Relaxed structures from a DFT study of interstitial Ar in Zn4SeS3 (P-43m)

They can include metastable forms and reference structures, such as a clean host or a free molecule. Learned potentials proposed many of the starting structures, and made any amorphous part.

A periodic cell (ArS18Se6Zn24), relaxed in r2SCAN:
49
Lattice="-5.4591 -5.4591 5.4591 -5.4591 5.4591 5.4591 -5.4591 0 -10.9182" pbc="T T T"
Zn -6.868 -1.379 -9.46
S -8.173 -0.006 -8.103
Zn -9.498 -1.399 -6.769
Zn -6.696 1.143 -6.602
S -8.2 2.644 -5.47
Se -10.938 -5.412 -5.384
S -8.202 -2.753 -5.384
Se -10.948 0.04 -5.413
Se -5.377 -0.252 -5.209
Zn -9.396 -4.181 -3.978
Zn -9.522 1.419 -3.977
Zn -6.906 -1.517 -3.893
Ar -12.553 -2.404 -2.99
S -5.472 2.624 -2.794
S -8.203 -0.017 -2.673
S -2.676 -0.041 -2.662
S -10.911 2.759 -2.692
S -10.138 -3.409 -2.013
Zn -4.075 -1.411 -1.389
Zn -6.848 1.376 -1.372
Zn -12.329 1.455 -1.394
Zn -9.451 4.044 -1.37
Zn -6.967 -4.097 -1.326
Zn -9.409 -1.426 -1.264
Zn -15.01 -1.349 -1.34
Se -10.943 -0.015 -0.04
Se -5.428 0.007 0.034
S -8.155 2.688 0.039
S -8.035 -2.69 0.227
Zn -12.266 -1.529 1.321
Zn -9.426 -4.113 1.422
Zn -9.582 1.418 1.384
Zn -4.045 1.412 1.41
Zn -6.847 4.042 1.419
Zn -6.824 -1.277 1.532
S -13.478 -0.206 2.726
S -5.418 2.755 2.744
S -5.496 -2.621 2.842
S -8.227 0.096 2.764
S -10.94 2.642 2.844
Zn -9.699 -1.344 3.878
Zn -6.861 -4.024 4.09
Zn -6.84 1.483 4.06
S -8.385 -2.67 5.251
Se -10.934 0.004 5.485
S -8.191 2.767 5.492
Zn -7.611 -0.709 6.24
Zn -9.702 1.605 6.842
S -8.405 0.263 8.202

A periodic cell (ArS36Se12Zn48), relaxed in r2SCAN:
97
Lattice="5.4591 10.9182 5.4591 5.4591 5.4591 -10.9182 -5.4591 10.9182 -5.4591" pbc="T T T"
S 2.706 16.366 -13.581
Zn 4.043 12.259 -12.253
Zn 1.379 14.919 -12.298
Se -0.01 10.972 -10.908
S 2.731 13.631 -10.89
Se 0.001 16.37 -10.9
Se 5.47 16.38 -10.881
S 2.737 19.074 -10.892
Se 5.457 21.809 -10.914
Zn 4.174 9.393 -9.55
Zn 1.542 12.194 -9.486
Zn 6.871 12.31 -9.475
Zn 4.071 14.961 -9.49
Zn 1.405 17.771 -9.467
Zn 4.063 20.411 -9.512
Zn 6.848 23.214 -9.522
Ar -1.658 13.965 -8.482
S 2.742 5.522 -8.225
S 5.56 8.141 -8.188
S 0.006 8.22 -8.194
S 2.91 10.735 -8.213
S 5.45 13.625 -8.158
S 2.748 16.371 -8.161
S 0.027 19.125 -8.171
S 5.472 19.113 -8.171
S 2.75 21.83 -8.187
S 5.455 24.579 -8.216
S -2.697 10.926 -8.146
S 0.777 12.967 -7.531
Zn 4.119 6.896 -6.891
Zn 1.458 9.524 -6.878
Zn 6.848 14.968 -6.853
Zn 6.842 20.471 -6.851
Zn 4.059 23.28 -6.887
Zn 6.902 9.507 -6.841
Zn 4.018 12.285 -6.83
Zn 1.528 14.938 -6.77
Zn 4.08 17.779 -6.843
Zn 1.437 20.442 -6.842
Zn -1.223 12.084 -6.632
S 2.769 8.189 -5.461
Se -5.447 10.931 -5.473
Se 5.493 10.901 -5.458
S -2.68 13.603 -5.467
S 8.199 13.651 -5.455
Se -0.011 16.352 -5.516
S 8.211 19.119 -5.508
Se 5.487 16.397 -5.441
S 2.746 19.107 -5.446
S 2.871 13.65 -5.296
Se 0.091 10.687 -5.231
Zn 3.317 4.746 -4.717
Zn 1.226 7.08 -4.101
Zn -3.996 12.283 -4.071
Zn 6.878 12.305 -4.059
Zn -1.379 14.95 -4.073
Zn 9.518 15.005 -4.078
Zn 1.371 17.766 -4.099
Zn 6.87 17.845 -4.09
Zn 4.062 20.465 -4.052
Zn 4.088 9.528 -4.049
Zn 1.465 12.297 -4.031
Zn 4.107 15.035 -3.993
Zn -1.492 9.452 -3.944
S 2.529 5.722 -2.763
S 5.437 13.615 -2.757
S 0.027 2.75 -2.747
S -2.726 5.463 -2.728
S 2.767 10.883 -2.671
S 0.012 13.622 -2.734
S -2.693 16.358 -2.721
S 2.708 16.409 -2.727
S 0.003 19.093 -2.732
S -0.083 8.21 -2.611
Zn 6.721 15.081 -1.584
Zn 1.417 4.079 -1.403
Zn 4.06 6.9 -1.416
Zn 1.407 9.517 -1.353
Zn -1.374 12.309 -1.38
Zn 4.081 12.312 -1.368
Zn 1.4 14.967 -1.418
Zn -1.382 17.771 -1.385
Zn 4.01 17.839 -1.429
Zn 1.392 20.435 -1.421
S 7.998 13.704 -0.24
Se 0.046 5.437 0.027
S 2.733 8.18 0.033
Se 5.479 10.902 0.023
S 2.742 13.657 0.004
Se 5.42 16.442 -0.033
S 2.695 19.117 0.016
Zn 4.067 9.509 1.418
Zn 1.415 12.329 1.416
Zn 6.868 12.324 1.387
Zn 4.07 14.999 1.393
S 2.734 10.909 2.73
Zn 4.072 12.314 4.027

A periodic cell (ArS36Se12Zn48), relaxed in r2SCAN:
97
Lattice="5.4591 10.9182 5.4591 5.4591 5.4591 -10.9182 -5.4591 10.9182 -5.4591" pbc="T T T"
Zn 1.378 14.943 -12.31
Zn 4.069 23.292 -12.306
Zn 4.185 17.662 -12.187
Se 0.005 10.935 -10.922
Se 5.464 10.917 -10.911
S 2.728 13.644 -10.91
Se 0.002 16.398 -10.923
Se 5.455 21.848 -10.921
S 2.735 19.121 -10.762
Zn 4.008 9.538 -9.53
Zn 1.401 12.328 -9.521
Zn 6.843 12.367 -9.532
Zn -1.393 15.002 -9.524
Zn 4.024 14.963 -9.499
Zn 1.388 17.775 -9.472
Zn 6.887 17.805 -9.489
Zn 4.071 20.471 -9.462
Zn 6.852 23.249 -9.524
S 0.018 8.212 -8.195
S 5.31 8.201 -8.185
S 2.707 10.941 -8.187
S 8.187 11.07 -8.187
S 0.012 13.661 -8.213
S 5.439 13.661 -8.187
S 2.741 16.383 -8.175
S 8.184 16.359 -8.191
S 5.484 19.127 -8.174
S 2.722 21.872 -8.16
S 5.434 24.557 -8.185
Zn 1.392 9.543 -6.85
Zn -1.386 12.315 -6.91
Zn 4.032 12.341 -6.884
Zn 1.421 14.956 -6.89
Zn 6.84 14.98 -6.858
Zn 4.081 17.789 -6.862
Zn 1.397 20.458 -6.856
Zn 6.872 20.466 -6.859
Zn 4.007 6.855 -6.843
Zn 4.046 23.258 -6.83
Zn 6.739 9.647 -6.722
S -2.725 13.662 -5.607
Se -0.004 5.475 -5.454
Se -0.006 10.939 -5.454
S 2.741 13.665 -5.47
Se 5.467 16.394 -5.453
Se 0.085 16.465 -5.544
S 2.749 19.128 -5.481
S 8.174 19.113 -5.477
S 2.722 2.752 -5.441
S 2.702 8.201 -5.445
Se 5.375 11.004 -5.372
S 8.166 13.663 -5.445
Zn -4.191 12.213 -4.195
Zn -1.264 15.121 -4.166
Zn 1.395 6.869 -4.055
Zn -1.394 9.484 -4.081
Zn 1.441 12.321 -4.067
Zn 4.06 14.999 -4.061
Zn 1.442 17.817 -4.057
Zn 6.87 17.786 -4.053
Zn 4.077 20.441 -4.077
Zn 4.025 9.497 -4.035
Zn 6.859 12.358 -4.016
Zn 9.479 14.959 -4.028
S 0.012 19.122 -2.751
S 2.742 21.826 -2.754
S -2.726 5.493 -2.725
S 2.729 5.482 -2.749
S 0.005 8.186 -2.731
S 5.448 8.207 -2.718
S -2.733 10.778 -2.731
S 2.738 10.925 -2.718
Ar -2.728 13.653 -2.729
S 0.154 13.667 -2.718
S 5.434 13.667 -2.709
S 2.758 16.415 -2.734
S 8.163 16.367 -2.715
Zn 1.388 4.077 -1.447
Zn -1.388 6.872 -1.387
Zn 4.032 6.885 -1.427
Zn 1.417 9.505 -1.435
Zn 4.052 12.329 -1.377
Zn 1.459 15.012 -1.384
Zn 6.84 14.98 -1.383
Zn 4.088 17.8 -1.411
Zn 1.429 20.418 -1.439
S 2.728 8.203 -0.018
Se 5.464 10.935 0.01
S 2.745 13.668 0.028
S 2.73 19.097 -0.024
Se 0.081 10.848 0.083
Zn 4.058 9.522 1.382
Zn 6.864 12.328 1.412
Zn 4.06 15.007 1.414
S 5.44 13.653 2.718
Zn 4.026 12.336 4.027
Se 5.377 10.838 5.378

A periodic cell (ArS18Se6Zn24), relaxed in r2SCAN with forces of up to 0.13 eV/Å left:
49
Lattice="-5.4591 -5.4591 5.4591 -5.4591 5.4591 5.4591 -5.4591 0 -10.9182" pbc="T T T"
S -8.115 -0.03 -8.15
Zn -6.849 1.453 -6.857
S -8.373 2.796 -5.681
S -8.175 -2.674 -5.464
Se -10.873 0.025 -5.45
Se -5.455 0.061 -5.422
Zn -9.703 -3.823 -4.12
Zn -9.483 1.429 -4.068
Zn -12.294 4.058 -4.075
Zn -6.85 -1.358 -4.04
Zn -12.272 -1.259 -3.953
Ar -6.925 3.154 -3.047
S -2.533 -0.219 -2.788
S -10.861 2.777 -2.75
S -5.428 -2.686 -2.741
S -8.137 0.032 -2.683
S -10.942 -2.598 -2.643
S -4.606 2.019 -2.028
Zn -6.843 -3.996 -1.447
Zn -9.47 -1.367 -1.355
Zn -3.97 -1.409 -1.405
Zn -12.284 1.504 -1.44
Zn -9.527 4.125 -1.386
Zn -6.655 1.164 -1.191
S -8.171 2.651 -0.075
S -8.173 -2.735 0.023
Se -10.945 0.052 -0.004
Se -5.357 -0.248 0.22
Zn -13.091 -0.683 0.728
Zn -6.777 3.928 1.263
Zn -9.356 -4.175 1.432
Zn -9.507 1.432 1.417
Zn -3.942 1.351 1.393
Zn -6.891 -1.502 1.533
S -5.448 2.635 2.628
S -8.188 0.007 2.743
S -13.867 0.284 2.698
S -5.472 -2.802 2.816
Zn -4.063 -1.39 4.041
Zn -6.976 -4.091 4.084
Zn -6.829 1.394 4.052
Zn -9.37 -1.428 4.153
Se -5.471 -5.434 5.449
Se -10.914 -0.013 5.367
S -8.145 2.693 5.473
S -8.009 -2.679 5.663
Zn -9.577 1.423 6.822
S -8.22 0.104 8.202
Zn -9.691 -1.334 9.318

A periodic cell (ArS36Se12Zn48), relaxed in r2SCAN:
97
Lattice="5.4591 10.9182 5.4591 5.4591 5.4591 -10.9182 -5.4591 10.9182 -5.4591" pbc="T T T"
Se 0.019 16.355 -16.351
Zn 4.006 12.374 -12.354
Zn 1.391 14.97 -12.352
Zn 4.239 17.535 -12.102
S 2.682 13.643 -10.912
Se -0.004 16.369 -10.948
S 2.78 19.052 -10.942
Se 5.539 16.138 -10.683
Zn 6.667 12.525 -9.571
Zn -1.41 14.971 -9.553
Zn 1.453 17.72 -9.555
Zn 4.058 9.523 -9.538
Zn 1.386 12.281 -9.527
Zn 4.072 20.403 -9.533
Zn 3.956 14.892 -9.403
S 5.476 8.199 -8.216
S 2.719 10.897 -8.196
S 7.97 11.162 -8.231
S -0.008 13.639 -8.217
S 0.111 19.053 -8.202
S 5.463 19.077 -8.183
S 2.752 21.807 -8.184
S 8.159 21.862 -8.188
S 5.452 24.542 -8.197
S 5.367 13.652 -8.062
S 8.226 16.329 -8.131
S 2.69 16.351 -8.13
Zn 4.065 6.852 -6.894
Zn 1.365 9.533 -6.859
Zn 6.866 9.521 -6.871
Zn -1.412 12.337 -6.896
Zn 6.854 20.422 -6.874
Zn 4.067 23.207 -6.855
Zn 4.029 12.236 -6.804
Zn 1.369 14.908 -6.836
Zn 6.861 14.97 -6.811
Zn 4.068 17.744 -6.848
Zn 9.538 17.761 -6.825
Zn 1.445 20.411 -6.836
S -2.922 13.687 -5.692
S 2.745 8.193 -5.511
Se -0.015 10.96 -5.456
S 8.192 19.103 -5.462
Se 5.456 21.804 -5.457
S 2.722 24.546 -5.471
Se 0.026 5.468 -5.444
Se 5.503 10.888 -5.443
S 2.725 13.611 -5.438
S 8.19 13.623 -5.432
Se -0.007 16.361 -5.441
Se 5.459 16.366 -5.425
S 2.731 19.053 -5.43
Zn -2.16 15.659 -4.724
Zn 1.407 6.92 -4.086
Zn 4.178 9.384 -4.102
Zn -1.402 9.529 -4.068
Zn -4.046 12.314 -4.063
Zn 9.513 14.957 -4.058
Zn 4.054 20.405 -4.061
Zn 1.533 12.183 -4.029
Zn 6.867 12.301 -4.021
Zn 4.057 14.94 -4.044
Zn 1.401 17.758 -3.996
Zn 6.869 17.777 -4.048
Ar -1.572 13.989 -3.042
S 2.744 5.504 -2.772
S 2.917 10.726 -2.766
S 0.005 8.217 -2.733
S -2.689 10.921 -2.698
S 5.447 13.617 -2.71
S 2.742 16.348 -2.702
S 8.189 16.363 -2.734
S 0.017 19.11 -2.707
S 5.459 19.097 -2.722
S 2.737 21.82 -2.739
S 0.802 12.93 -2.048
Zn 1.266 4.14 -1.583
Zn 4.128 6.887 -1.443
Zn 1.46 9.529 -1.421
Zn 4.019 12.279 -1.373
Zn 6.842 14.964 -1.405
Zn -1.413 17.789 -1.427
Zn 4.07 17.754 -1.394
Zn 1.428 20.437 -1.384
Zn 1.53 14.918 -1.293
Se -0.015 16.34 -0.056
Se -0.047 5.507 -0.046
S 2.761 8.167 -0.012
Se 5.486 10.878 -0.004
S 2.738 19.094 0.001
S 2.877 13.637 0.175
Zn 4.077 9.503 1.404
Zn 1.457 12.287 1.441
Zn 6.859 12.287 1.387
Zn 1.366 17.763 1.357
Zn 4.107 15.032 1.47
S 5.434 13.605 2.705

A periodic cell (ArS36Se12Zn48, charge +2), relaxed in r2SCAN:
97
Lattice="5.4591 10.9182 5.4591 5.4591 5.4591 -10.9182 -5.4591 10.9182 -5.4591" pbc="T T T"
Zn 1.306 17.821 -14.991
S 2.661 16.44 -13.641
S 2.756 21.754 -13.582
Zn 1.363 14.965 -12.341
Zn 4.027 17.879 -12.347
Zn 4.047 23.231 -12.296
Zn 3.692 11.9 -11.914
Se 5.491 10.819 -10.861
S 2.697 13.65 -10.899
Se -0.009 16.344 -10.918
Se 5.384 16.534 -10.855
S 2.7 19.101 -10.895
Se 5.448 21.829 -10.918
Zn -1.32 14.817 -9.577
Zn 4.034 9.447 -9.484
Zn 1.387 12.259 -9.49
Zn 4.091 14.938 -9.534
Zn 1.401 17.736 -9.528
Zn 6.868 17.885 -9.479
Zn 4.034 20.438 -9.522
Zn 6.803 23.247 -9.527
Zn 6.837 12.185 -9.358
S 2.736 5.483 -8.196
S 5.449 8.198 -8.15
S 2.74 10.887 -8.183
S 0.045 13.594 -8.18
S 5.463 13.625 -8.197
S 2.754 16.357 -8.227
S 8.148 16.394 -8.212
S 0.009 19.081 -8.19
S 5.418 19.126 -8.172
S 2.713 21.833 -8.198
S 8.126 21.799 -8.2
S 5.437 24.568 -8.197
Zn 4.084 6.839 -6.876
Zn 1.389 9.491 -6.891
Zn -1.407 12.317 -6.898
Zn 4.07 12.281 -6.863
Zn 1.465 14.944 -6.914
Zn 6.842 14.975 -6.868
Zn 4.035 17.766 -6.869
Zn 9.484 17.778 -6.873
Zn 1.4 20.426 -6.871
Zn 4.043 23.217 -6.881
Zn 6.843 9.51 -6.801
Zn 6.8 20.396 -6.834
S 2.768 8.216 -5.456
Se 0.026 10.933 -5.471
S -2.73 13.61 -5.451
S 2.787 13.669 -5.512
S 8.179 13.658 -5.473
Se 5.455 16.387 -5.486
Se 10.883 16.38 -5.487
S 2.718 19.104 -5.468
S 8.171 19.097 -5.466
Se 5.444 21.838 -5.46
Se 0.025 5.503 -5.412
Se 5.463 10.93 -5.44
Se 0.113 16.263 -5.422
Zn -1.949 9.987 -4.567
Zn 1.868 6.519 -4.267
Zn 6.87 12.335 -4.055
Zn 1.389 12.463 -4.134
Zn -1.41 14.957 -4.072
Zn 4.068 15.007 -4.079
Zn 9.495 14.978 -4.071
Zn 1.428 17.768 -4.056
Zn 6.849 17.758 -4.08
Zn 4.04 20.431 -4.074
Zn 4.089 9.52 -4.023
Ar -0.679 8.079 -3.156
S 2.874 11.183 -2.862
S 5.515 13.735 -2.757
S -0.088 19.071 -2.816
S 5.461 19.111 -2.753
S 2.703 21.833 -2.751
S 2.876 5.255 -2.704
S 0.016 13.681 -2.726
S 2.764 16.395 -2.714
Zn 4.274 6.662 -1.457
Zn 1.263 20.444 -1.536
Zn 1.402 3.976 -1.407
S 1.58 8.033 -1.42
Zn 1.481 10.237 -1.437
Zn 4.15 12.486 -1.39
Zn 1.421 15.019 -1.397
Zn 6.879 15.02 -1.402
Zn 4.092 17.81 -1.415
Se 5.43 10.931 -0.053
S 2.59 19.107 -0.134
S 8.172 13.627 -0.035
S 2.749 13.704 0.014
S 2.92 7.844 0.147
Zn 4.048 9.609 1.39
Zn 6.844 12.305 1.362
Zn 4.092 14.977 1.434
S 5.456 13.618 2.72

A periodic cell (ArS36Se12Zn48, charge +2), relaxed in r2SCAN:
97
Lattice="5.4591 10.9182 5.4591 5.4591 5.4591 -10.9182 -5.4591 10.9182 -5.4591" pbc="T T T"
Zn 1.412 17.77 -14.961
S -0.052 13.719 -13.637
S 2.747 16.406 -13.626
S 4.032 10.741 -12.293
Zn 4.103 12.944 -12.261
Zn 1.352 15.092 -12.329
Se 0.034 10.963 -10.937
S -2.71 13.635 -10.919
Se -0.024 16.393 -10.864
Se 5.464 16.432 -10.909
S 2.745 19.139 -10.898
S 2.659 13.845 -10.823
Se 5.605 10.604 -10.749
Zn 1.447 12.315 -9.51
Zn 6.824 12.467 -9.54
Zn -1.399 14.961 -9.501
Zn 4.053 15.123 -9.453
Zn 1.387 17.826 -9.518
Zn 4.051 20.486 -9.499
Zn 4.024 9.353 -9.336
S 8.071 10.922 -8.295
S -0.003 8.178 -8.173
S -2.662 10.906 -8.203
S 2.74 10.897 -8.193
S 0.024 13.646 -8.203
S 5.405 13.687 -8.199
S 8.174 16.365 -8.199
S 2.691 16.451 -8.154
S 5.471 19.124 -8.179
S 2.703 21.86 -8.205
S 2.715 5.439 -8.121
S 5.491 8.101 -8.086
Zn 1.4 9.502 -6.852
Zn -1.334 12.307 -6.878
Zn 4.035 12.319 -6.857
Zn 1.386 14.992 -6.863
Zn 6.819 14.995 -6.86
Zn 1.392 20.435 -6.877
Zn 4.033 23.224 -6.895
Zn 4.03 6.838 -6.781
Zn 6.856 9.532 -6.829
Zn 4.025 17.802 -6.844
Zn 6.653 20.074 -6.456
S -2.723 8.261 -5.513
Se 0.039 10.934 -5.476
Se 5.441 10.931 -5.467
S 2.717 13.665 -5.478
S 8.162 13.666 -5.487
Se -0.005 16.396 -5.462
Se 5.427 16.388 -5.464
S 2.731 19.149 -5.453
Se -0.02 5.495 -5.435
S 2.7 8.181 -5.432
Se -5.44 10.897 -5.44
S -2.643 13.57 -5.424
S 8.229 18.933 -5.332
Zn 4.048 9.521 -4.073
Zn -1.415 9.624 -4.096
Zn 6.829 12.342 -4.083
Zn 1.389 12.365 -4.072
Zn -1.385 15 -4.058
Zn 4.04 14.975 -4.078
Zn 9.433 15.033 -4.072
Zn 1.391 17.808 -4.081
Zn 4.098 20.439 -4.068
Zn 1.401 6.844 -4.005
Zn 6.805 17.669 -3.966
S 0.085 8.371 -2.791
S 2.752 10.978 -2.776
S 2.721 16.398 -2.755
S -0.028 19.134 -2.764
S 2.723 5.445 -2.704
S 5.439 8.21 -2.732
S 0.009 13.685 -2.718
S 5.462 13.687 -2.737
Zn -1.543 17.814 -1.551
Zn 4.081 12.317 -1.456
Zn 1.388 20.495 -1.489
Zn 1.564 3.913 -1.423
Zn 4.064 6.864 -1.407
Zn 1.46 9.657 -1.402
Zn -1.392 12.37 -1.391
Zn 1.415 15.027 -1.42
Zn 6.851 14.968 -1.368
Zn 4.025 17.769 -1.427
Se -0.152 16.415 -0.154
S 2.709 8.224 -0.046
Se 5.459 10.926 -0.031
S 2.735 13.641 -0.024
Zn 0.875 18.298 0.876
Zn 4.462 14.578 1.137
Zn 4.051 9.541 1.357
Zn 6.944 12.22 1.356
Zn 1.417 12.324 1.414
Ar 2.141 16.251 2.054
S 5.569 13.495 2.767
Zn 4.063 12.231 4.062

A periodic cell (ArS18Se6Zn24, charge -1, atomic moments summing to 0.6 μB), relaxed in r2SCAN with forces of up to 0.32 eV/Å left:
49
Lattice="-5.4591 -5.4591 5.4591 -5.4591 5.4591 5.4591 -5.4591 0 -10.9182" pbc="T T T"
S -8.172 -0.062 -8.151
Zn -6.867 1.416 -6.894
S -8.153 -2.717 -5.486
Se -5.452 0.008 -5.546
S -8.181 2.748 -5.511
Zn -9.496 -3.999 -4.085
Zn -6.849 -1.351 -4.104
Zn -9.52 1.386 -4.14
Zn -12.286 -1.384 -4.048
S -2.598 0.019 -2.872
S -5.706 2.519 -2.888
S -5.432 -2.665 -2.816
S -8.261 -0.052 -2.78
S -13.558 0.096 -2.769
S -10.888 2.748 -2.82
S -10.893 -2.723 -2.724
Zn -3.908 -1.398 -1.572
Zn -9.525 4.166 -1.576
Zn -6.79 -4.009 -1.448
Zn -9.518 -1.422 -1.396
Zn -14.849 -1.282 -1.427
Zn -7.005 1.337 -1.394
Zn -12.237 1.451 -1.418
Se -5.271 0.01 -0.212
S -8.252 2.893 -0.191
S -8.136 -2.711 -0.053
Se -16.306 0.019 -0.006
Se -10.88 0.021 -0.006
Zn -6.664 -1.306 1.202
Zn -6.698 4.058 1.215
Zn -9.516 -4.076 1.33
Zn -9.495 1.534 1.296
Zn -12.316 -1.384 1.359
Zn -1.38 -1.364 1.36
Zn -4.104 1.331 1.532
S -7.59 0.68 2.109
S -13.595 0.085 2.646
S -5.415 -2.719 2.684
S -5.311 2.891 2.771
Ar -8.5 -1.785 3.053
Zn -6.781 1.523 4.019
Zn -6.812 -4.074 4.064
Zn -4.057 -1.433 4.055
Zn -10.342 -2.376 4.873
Se -10.74 0.088 5.286
Se -5.482 -0.006 5.393
S -8.131 2.785 5.409
S -8.048 -2.938 5.722
Zn -9.473 1.449 6.803

A periodic cell (ArS18Se6Zn24, charge +1, atomic moments summing to 0.7 μB), relaxed in r2SCAN:
49
Lattice="-5.4591 -5.4591 5.4591 -5.4591 5.4591 5.4591 -5.4591 0 -10.9182" pbc="T T T"
Zn -6.851 1.412 -6.933
Se -5.461 -0.032 -5.558
S -8.302 -2.755 -5.471
S -8.149 2.734 -5.525
Se -10.953 0.074 -5.418
Zn -6.8 -1.516 -4.196
Zn -9.267 1.273 -4.149
Zn -9.591 -4.044 -4.014
Ar -12.439 2.833 -2.954
S -10.944 -2.698 -2.754
S -8.029 -0.168 -2.782
S -2.759 0.069 -2.772
S -5.479 2.685 -2.73
S -9.943 2.247 -2.22
Zn -4.19 -1.336 -1.603
Zn -9.48 -1.41 -1.461
Zn -6.838 -4.019 -1.435
Zn -6.865 1.356 -1.409
Zn -9.27 4.197 -1.323
Zn -12.685 0.937 -0.995
S -8.186 -2.742 -0.039
Se -5.454 -0.015 -0.018
Se -0.028 0.002 -0.009
Se -10.878 -0.117 0.059
S -8.054 2.722 0.092
Zn -2.083 -0.823 0.799
Zn -9.563 -4.041 1.327
Zn -4.191 1.547 1.331
Zn -12.32 -1.469 1.439
Zn -6.886 -1.414 1.362
Zn -9.468 1.383 1.37
Zn -6.835 4.144 1.444
S -10.916 2.679 2.622
S -5.467 -2.706 2.7
S -8.195 -0.039 2.71
S -13.589 0.067 2.664
S -2.91 0.167 2.697
S -5.543 2.745 2.745
Zn -6.852 -4.016 4.015
Zn -9.542 -1.416 4.014
Zn -4.158 -1.335 4.044
Zn -6.918 1.391 4.031
Zn -4.141 3.97 4.067
S -8.39 2.754 5.252
S -8.199 -2.707 5.424
Se -10.937 -0.007 5.404
Zn -6.896 -1.389 6.85
Zn -9.597 1.413 6.804
S -8.314 -0.077 8.179

A periodic cell (ArS18Se6Zn24, charge +3, net moment 1 μB), relaxed in HSE06 with forces of up to 0.12 eV/Å left:
49
Lattice="-5.4591 -5.4591 5.4591 -5.4591 5.4591 5.4591 -5.4591 0 -10.9182" pbc="T T T"
Zn -6.921 1.416 -6.993
S -8.295 -2.717 -5.636
Se -5.535 0.025 -5.541
S -8.223 2.722 -5.534
Zn -9.168 0.936 -4.532
Zn -6.804 -1.616 -4.264
Zn -9.658 -3.949 -4.206
Ar -11.327 2.619 -3.087
S -8.145 -0.246 -2.909
S -10.999 -2.732 -2.809
S -5.514 2.721 -2.8
S -2.858 0.041 -2.735
Zn -6.757 1.154 -1.733
Zn -9.564 -1.485 -1.51
Zn -4.175 -1.394 -1.474
Zn -9.302 4.747 -1.498
Zn -6.87 -3.974 -1.446
S -8.932 2.505 -1.225
Zn -12.78 0.965 -1.147
S -8.265 -2.749 -0.079
Se -10.916 -0.049 -0.111
Se -0.063 -0.009 -0.083
Se -5.577 -0.029 -0.03
S -8.008 2.381 0.525
Zn -1.942 -0.999 0.941
Zn -9.569 -4.036 1.335
Zn -12.314 -1.449 1.307
Zn -6.977 -1.442 1.345
Zn -4.228 1.432 1.359
Zn -6.84 4.247 1.53
Zn -9.696 1.044 1.648
S -13.53 0.244 2.414
S -5.577 -2.771 2.633
S -10.915 2.693 2.64
S -2.898 0.045 2.693
S -5.605 2.694 2.717
S -8.227 -0.185 2.842
Zn -4.235 -1.431 3.903
Zn -6.937 -4.033 4.007
Zn -6.969 1.379 4.039
Zn -4.201 3.962 4.006
Zn -9.605 -1.525 4.126
Se -5.585 -0.067 5.391
Se -11.031 -0.035 5.366
S -8.36 2.691 5.372
S -8.264 -2.807 5.469
Zn -6.964 -1.451 6.815
Zn -9.665 1.366 6.799
S -8.366 -0.103 8.093

A periodic cell (ArS18Se6Zn24, charge +2), relaxed in HSE06 with forces of up to 0.13 eV/Å left:
49
Lattice="-5.4591 -5.4591 5.4591 -5.4591 5.4591 5.4591 -5.4591 0 -10.9182" pbc="T T T"
Zn -6.96 1.468 -6.912
S -8.286 -2.747 -5.595
Se -5.563 0.106 -5.481
S -8.287 2.746 -5.474
Se -10.91 0.072 -5.351
Zn -6.788 -1.6 -4.258
Zn -9.657 -3.962 -4.159
Zn -9.153 1.203 -4.026
Ar -11.838 2.602 -3.123
S -11.004 -2.731 -2.776
S -8.013 -0.288 -2.776
S -2.79 -0.004 -2.81
S -5.497 2.684 -2.751
Zn -4.116 -1.468 -1.593
S -9.492 2.484 -1.606
Zn -9.516 4.717 -1.584
Zn -6.809 -3.975 -1.467
Zn -9.521 -1.503 -1.48
Zn -6.648 1.114 -1.522
Zn -12.764 0.894 -1.064
S -8.189 -2.76 -0.055
S -8.093 2.328 -0.08
Se -10.913 -0.145 -0.04
Se -5.354 -0.15 0.009
Se -0.088 -0.033 -0.036
Zn -2.074 -0.946 0.887
Zn -4.168 1.479 1.349
Zn -6.92 4.133 1.327
Zn -9.534 -4.01 1.353
Zn -12.346 -1.482 1.395
Zn -6.877 -1.457 1.357
Zn -9.498 1.161 1.429
S -13.548 0.229 2.493
S -10.861 2.637 2.553
S -5.659 2.686 2.634
S -5.504 -2.751 2.714
S -2.895 0.084 2.731
S -8.159 -0.134 2.766
Zn -6.909 -4.063 3.994
Zn -9.554 -1.475 4.047
Zn -4.209 -1.353 4.028
Zn -4.272 3.931 3.999
Zn -6.893 1.331 4.072
S -8.357 2.654 5.324
S -8.216 -2.759 5.433
Se -10.976 -0.028 5.36
Zn -6.916 -1.403 6.812
Zn -9.642 1.368 6.828
S -8.377 -0.138 8.14

A periodic cell (ArS18Se6Zn24, charge +1, net moment 1 μB), relaxed in HSE06 with forces of up to 0.16 eV/Å left:
49
Lattice="-5.4591 -5.4591 5.4591 -5.4591 5.4591 5.4591 -5.4591 0 -10.9182" pbc="T T T"
Zn -6.867 -1.393 -9.463
Zn -6.893 1.448 -6.911
S -8.326 -2.769 -5.536
Se -5.463 0.038 -5.54
S -8.218 2.715 -5.454
Zn -7.319 -0.985 -4.522
Zn -9.61 1.442 -4.07
Zn -9.619 -4.101 -4.042
Zn -4.15 1.329 -3.93
Ar -6.963 -2.947 -2.676
S -10.953 -2.707 -2.747
S -8.31 0.025 -2.725
S -2.601 0.063 -2.747
S -11.037 2.639 -2.705
S -5.499 2.716 -2.725
Zn -6.813 1.308 -1.476
Zn -9.64 -1.398 -1.352
Zn -12.399 1.324 -1.38
Zn -9.649 3.835 -1.347
Zn -3.803 -1.351 -1.245
Zn -7.484 -4.662 -0.854
S -8.055 2.687 -0.103
Se -5.457 -0.092 -0.046
S -8.362 -2.772 0.101
Se -10.961 0.034 0.093
Zn -9.276 1.275 1.323
Zn -6.847 -1.504 1.363
Zn -12.365 -1.432 1.429
Zn -4.104 1.364 1.363
Zn -6.791 4.016 1.397
S -9.944 3.252 2.234
S -5.455 -2.755 2.705
S -8.115 -0.112 2.73
S -2.759 0.015 2.718
S -5.471 2.674 2.728
S -13.863 -0.194 2.754
Zn -9.52 -1.452 4.017
Zn -4.13 -1.38 3.98
Zn -6.815 -4.007 4.102
Zn -6.867 1.36 4.055
Zn -4.102 4.016 4.062
Se -10.88 -0.01 5.425
S -8.222 -2.744 5.457
Se -5.475 -0.023 5.452
S -8.111 2.66 5.548
Se -5.493 5.418 5.459
Zn -6.9 -1.398 6.833
Zn -9.517 1.38 6.889
S -8.236 -0.062 8.193
